Calculated properties

La2Ga6Sn (space group P-3m1); r²SCAN; ρλ along the worst axis 19.7 ×10⁻¹⁶ Ω m²
Mo$_3$PtRh$_6$ (space group P2$_1$/m); r²SCAN; ρλ along the worst axis 22.0 ×10⁻¹⁶ Ω m²
AuNY$_3$ (space group Cmcm); r²SCAN; ρλ along the worst axis 128 ×10⁻¹⁶ Ω m²; charge-current spin polarization P$_j$ 9 %
Ca10Sn6F (space group I-42m); r²SCAN; ρλ along the worst axis 73.0 ×10⁻¹⁶ Ω m²
Ga$_2$RuSr$_2$ (space group C2/m); r²SCAN; ρλ along the worst axis 63.4 ×10⁻¹⁶ Ω m²
Sc$_3$Zn$_3$Zr$_2$ (space group Immm); r²SCAN; ρλ along the worst axis 24.9 ×10⁻¹⁶ Ω m²
Sc2Nb3Si4 (space group Pnma); r²SCAN; ρλ along the worst axis 57.5 ×10⁻¹⁶ Ω m²
Cr2As3 (space group C2/m); r²SCAN; ρλ along the worst axis 145 ×10⁻¹⁶ Ω m²
AgMnS$_2$ (space group C2/m); r²SCAN; ρλ along the worst axis 95.8 ×10⁻¹⁶ Ω m²
AlPt$_2$Sr$_2$ (space group Fdd2); r²SCAN; ρλ along the worst axis 42.6 ×10⁻¹⁶ Ω m²
InPdY (space group P$\bar{6}$2m); r²SCAN; ρλ along the worst axis 25.5 ×10⁻¹⁶ Ω m²
Al$_3$Pd$_2$Ru (space group P4/mmm); r²SCAN; ρλ along the worst axis 28.7 ×10⁻¹⁶ Ω m²
AuCu$_5$ (space group P4/mmm); r²SCAN; ρλ along the worst axis 8.44 ×10⁻¹⁶ Ω m²
IrRhScZn (space group Pmmm); r²SCAN; ρλ along the worst axis 12.5 ×10⁻¹⁶ Ω m²
BaIrGa (space group P4/nmm); r2SCAN+rVV10; ρλ along the worst axis 592 ×10⁻¹⁶ Ω m²
BaIn2 (space group Imma); r²SCAN; ρλ along the worst axis 84.1 ×10⁻¹⁶ Ω m²
Sr3NiTc2O9 (space group P-3m1); r2SCAN+U; ρλ along the worst axis 291 ×10⁻¹⁶ Ω m²
La2Rh4IrB4 (space group Fmmm); r²SCAN; ρλ along the worst axis 47.8 ×10⁻¹⁶ Ω m²
PdCu2Ga3 (space group Pmc21); r²SCAN; ρλ along the worst axis 19.7 ×10⁻¹⁶ Ω m²
Sc2FeSn6 (space group Cmmm); r²SCAN; ρλ along the worst axis 38.2 ×10⁻¹⁶ Ω m²
Co$_4$Sc$_3$Ti (space group P4/mmm); r²SCAN; ρλ along the worst axis 16.5 ×10⁻¹⁶ Ω m²; charge-current spin polarization P$_j$ 56 %
La$_2$Se$_4$Y$_3$ (space group Immm); r2SCAN+rVV10; ρλ along the worst axis 30.5 ×10⁻¹⁶ Ω m²; charge-current spin polarization P$_j$ -26 %
Ba$_5$Sr (space group Cm); r²SCAN; ρλ along the worst axis 161 ×10⁻¹⁶ Ω m²
Ge$_3$La$_2$PPd$_4$ (space group P$\bar{4}$m2); r²SCAN; ρλ along the worst axis 30.2 ×10⁻¹⁶ Ω m²